Computed values

formula  system  method  remark  result
a-InGaZnO4 obtained at a quenching rate of 3 K ps⁻¹  H atom (of a hydroxyl; nearest O at 0.963 and 2.81 Å; its O has Ga at 1.98 Å (which has 5 O), Ga at 2.04 Å (5 O), Zn at 2.40 Å (5 O)) at interstitial H (charge -1; as a hydroxyl; nearest metals Ga at 2.6 Å, Ga at 2.6 Å, Zn at 3.1 Å, Zn at 3.1 Å and Zn at 3.2 Å)  DFT-r2SCAN  such values missed their lab check, which had only other elements; a learned potential made the glass; metals trap two of the electrons, and in HSE06 such forms are almost never as stable as charge +1; includes a lasting rearrangement of the glass  ²H quadrupolar coupling constant (C_Q) 0.312 MHz; asymmetry parameter of the nuclear quadrupole interaction 0.04
reaction Ir(hfac)* + H* → Ir* + Hhfac* on Ir(211)  Hhfac: hexafluoroacetylacetone (enol), hfac: hexafluoroacetylacetonate  rev-vdW-DF2  the saddle is only one stage's, and another may be higher; DFT didn't follow the whole path  breaking Ir-C bond distance at the TS 3.11 angstrom; O-H separation at the saddle point for the nascent bond 0.98 angstrom; TS imaginary mode frequency with a frozen slab (absolute value) 28 1/cm; net Bader charge of the adsorbate at the transition state -0.63 e; ΔZPE‡ (forward) 0.11 eV
gas-phase dissociative ionization e⁻ + Al(CH2Ph)Cl2 → AlCl2 + CH2Ph⁺ + 2 e⁻  -  PBE0-D3(BJ)//ωB97X-D3(BJ)  not checked against measurements  thermodynamic threshold (T = 0 K) 10.14 eV
H3O⁺-assisted Ga–As bond oxidation by H2O2 in aqueous solution for the Ga(OH)2(H2O)-AsH2 cluster model of GaAs  3 extra waters included explicitly, relative to the preassociated etchant at 1 M, multistep oxidation path  r²SCAN-D4/SMD//B3LYP-D4  this method missed its lab check; the change with temperature is unreliable; B3LYP-D4 and ωB97M-V disagree, so the saddle may be misplaced; the metal has fewer neighbors than in many solids, so may react far more easily than its film; the metal may hold too few waters; ωB97M-V's barriers on metals are below measured ones  log10 of the Eyring rate constant per bond (s⁻¹) at 80 °C and 1 M preassociated etchant 3.7
amorphous Ta2O5  one Ar atom, at one cell's lowest site, centred 2.35 Å from the nearest atom of the undisturbed glass, closest contact Ar to O 2.63 Å  rev-vdW-DF2 on r²SCAN+rVV10 geometries  not checked against measurements; a learned potential made the glass  energy of solution from the gas phase (negative if energetically favourable) 0.79 eV
Sr_Hf–V_O pair at the 180° (010) DW in polar o-phase Hf0.5Zr0.5O2 (Pca2_1)  with tetragonal displacements inverted across the wall and no slip of the polar layers, giving local Pbca order, alternating cation planes normal to c, defect associate of charge 0 occupying (0, 0, 0) and (0.25, -0.25, 0.25) in reduced coordinates of the nonpolar parent, 3-fold oxygen site, 53 Å² of wall per associate, wall motion taking oxygen across the cation plane  r²SCAN on r²SCAN+rVV10 geometries  not checked against measurements  barrier to the wall stepping through the defect in the more favourable direction 0.820 eV; harder-direction activation barrier for a domain-wall step across the defect 1.007 eV; Ea for domain-wall motion past the defect (overall, easy direction) 0.900 eV; overall migration barrier of the domain wall past the defect in the harder direction 1.007 eV; Eb of the pristine domain wall (same wall area) 0.774 eV
NH2 adsorbed on β-Si3N4(0001) with 6.0 F and 6.0 NH per nm²  coverage 0.67 per nm², intact  r²SCAN+rVV10  -  closest H···N hydrogen-bonding contact, surface N-H as donor 2.33 angstrom; largest Δd(N-H) on adsorption 0.000 angstrom
α-Al2O3  Zn–H complex (Zn(Al)–H(i)), charge 0, C1 symmetry, local vibrational mode: the highest of 3, mainly a stretch of O-H  HSE06 at r²SCAN's lattice  rough, as the stretch pulls hard on its neighbours  harmonic vibrational frequency 3282 1/cm
gas-phase reaction As(NMe2)3 → As(NMe2)2 + NMe2  -  a collision-limit estimate on r²SCAN-D4//PBE0-D3(BJ)  not checked against measurements  log₁₀ of the upper-bound high-pressure-limit rate coefficient in s⁻¹ at 200 °C -2.7; log₁₀ of the upper-bound high-pressure-limit rate coefficient in s⁻¹ at 300 °C 1.3; log₁₀ of the upper-bound high-pressure-limit rate coefficient in s⁻¹ at 400 °C 4.1
gaseous Ir(CO)(PMe3)  name: carbonyl(trimethylphosphine)iridium  binary-encounter-Bethe (BEB) theory on Hartree-Fock orbitals with an ωB97M-V threshold  not checked against measurements; Hartree-Fock's electronic state may differ from DFT's  kiz (Maxwellian, Te = 2 eV) 1.1e-15 m³/s; kiz (Maxwellian, Te = 3 eV) 6.6e-15 m³/s; kiz (Maxwellian, Te = 5 eV) 3.4e-14 m³/s; kiz (Maxwellian, Te = 10 eV) 1.6e-13 m³/s
hydrolytic cleavage of the germanium–silicon bond of the SiGe model compound Ge(OH)3-SiH3 by H2O in an aqueous medium  in neat water with 3 additional explicit waters, associative route  LC-ωPBE-D3(BJ)/SMD//B3LYP-D4  this method missed its lab check; ωB97M-V's barriers for Ge and SiGe are far above those from measured etch rates  Gibbs free energy barrier at 25 °C (largest rise from the reactants or any preceding minimum) 181.9 kJ/mol; log10 of the Eyring rate constant per bond (s⁻¹) in pure water at 25 °C -19.1
the gas-phase reaction As(OEt)3 → AsH(OEt)2 + MeCHO  -  ωB97M-V//PBE0-D3(BJ)  not checked against measurements  ΔH^‡(298 K), single step 210.6 kJ/mol; one-step free-energy barrier, ΔG‡, at T = 298 K and p = 1 bar 216 kJ/mol; one-step free-energy barrier, ΔG‡, at T = 500 K and p = 1 bar 219 kJ/mol; one-step free-energy barrier, ΔG‡, at T = 700 K and p = 1 bar 221 kJ/mol